Within PBEsol, Sn3GeSi2N8 (Pm) ((001) plane strained biaxially by -1.2%) is found to have a longest Sn bond length in the first coordination shell of 2.108 Å and an out-of-plane strain ε_⊥ for the (001) orientation of 1.070 %.